{"formula": "tetragonal SnV₂O₆", "sg": "P4₂/mnm, no. 136", "case": "element: O", "xc": "harmonic phonons in HSE06 (with PBEsol+U's Born charges)", "wavenumber of the lowest-lying q = 0 optical phonon at the HSE06 level (negative for an unstable mode) [cm^-1]": 99, "HSE06 highest zone-center phonon frequency without the non-analytical correction [cm^-1]": 828, "lowest phonon frequency at cell-doubling wavevectors (HSE06, negative if imaginary) [cm^-1]": 15, "frequency of the most unstable phonon mode in HSE06 (negative, or 0 if all modes are stable) [cm^-1]": 0, "maximum phonon frequency (HSE06) [cm^-1]": 833, "HSE06 mean phonon frequency ⟨ω⟩ [cm^-1]": 398}
{"formula": "monoclinic Li₅YS₄", "sg": "P2/m, no. 10", "case": "element: Li", "xc": "harmonic phonons in HSE06 (as a correction to r²SCAN's)", "wavenumber of the lowest-lying q = 0 optical phonon at the HSE06 level (negative for an unstable mode) [cm^-1]": 97, "HSE06 highest zone-center phonon frequency without the non-analytical correction [cm^-1]": 439, "lowest phonon frequency at cell-doubling wavevectors (HSE06, negative if imaginary) [cm^-1]": 46, "frequency of the most unstable phonon mode in HSE06 (negative, or 0 if all modes are stable) [cm^-1]": 0, "maximum phonon frequency (HSE06) [cm^-1]": 488, "HSE06 mean phonon frequency ⟨ω⟩ [cm^-1]": 257}
{"formula": "rhombohedral GeCl", "sg": "R3̄m, no. 166", "xc": "harmonic phonons in HSE06+D3 (as a correction to r²SCAN+rVV10's)", "remark": "relaxed again to a c axis 8% shorter than its try's", "wavenumber of the lowest-lying q = 0 optical phonon at the HSE06 level (negative for an unstable mode) [cm^-1]": 44, "HSE06 mean phonon frequency ⟨ω⟩ [cm^-1]": 180, "maximum phonon frequency (HSE06) [cm^-1]": 449, "harmonic ZPVE at the HSE06 level [meV per atom]": 33.5}
{"formula": "Sc2TiO5", "sg": "Cmcm", "case": "element: O", "xc": "harmonic phonons in HSE06 (as a correction to r²SCAN's)", "wavenumber of the lowest-lying q = 0 optical phonon at the HSE06 level (negative for an unstable mode) [cm^-1]": 103, "HSE06 highest zone-center phonon frequency without the non-analytical correction [cm^-1]": 794, "lowest phonon frequency at cell-doubling wavevectors (HSE06, negative if imaginary) [cm^-1]": 68, "frequency of the most unstable phonon mode in HSE06 (negative, or 0 if all modes are stable) [cm^-1]": 0, "maximum phonon frequency (HSE06) [cm^-1]": 869, "HSE06 mean phonon frequency ⟨ω⟩ [cm^-1]": 388}
{"formula": "monoclinic Pb₃(BO₃)₂", "sg": "C2/m, no. 12", "xc": "harmonic phonons in HSE06+D3 (as a correction to r²SCAN+rVV10's)", "wavenumber of the lowest-lying q = 0 optical phonon at the HSE06 level (negative for an unstable mode) [cm^-1]": 36, "HSE06 highest zone-center phonon frequency without the non-analytical correction [cm^-1]": 1277, "lowest phonon frequency at cell-doubling wavevectors (HSE06, negative if imaginary) [cm^-1]": 6, "maximum phonon frequency (HSE06) [cm^-1]": 1338}
{"formula": "orthorhombic KLi₂BO₃", "sg": "Pnma, no. 62", "xc": "harmonic phonons in HSE06 (as a correction to r²SCAN's)", "wavenumber of the lowest-lying q = 0 optical phonon at the HSE06 level (negative for an unstable mode) [cm^-1]": 42, "HSE06 highest zone-center phonon frequency without the non-analytical correction [cm^-1]": 1354, "lowest phonon frequency at cell-doubling wavevectors (HSE06, negative if imaginary) [cm^-1]": 30.2, "frequency of the most unstable phonon mode in HSE06 (negative, or 0 if all modes are stable) [cm^-1]": 0, "maximum phonon frequency (HSE06) [cm^-1]": 1414, "HSE06 mean phonon frequency ⟨ω⟩ [cm^-1]": 466}
{"formula": "orthorhombic Y₃VO₆", "sg": "Cmc2₁, no. 36", "case": "element: O", "xc": "harmonic phonons in HSE06 (with PBEsol+U's Born charges)", "wavenumber of the lowest-lying q = 0 optical phonon at the HSE06 level (negative for an unstable mode) [cm^-1]": 91, "HSE06 highest zone-center phonon frequency without the non-analytical correction [cm^-1]": 685, "lowest phonon frequency at cell-doubling wavevectors (HSE06, negative if imaginary) [cm^-1]": 49, "frequency of the most unstable phonon mode in HSE06 (negative, or 0 if all modes are stable) [cm^-1]": 0, "maximum phonon frequency (HSE06) [cm^-1]": 700, "HSE06 mean phonon frequency ⟨ω⟩ [cm^-1]": 331}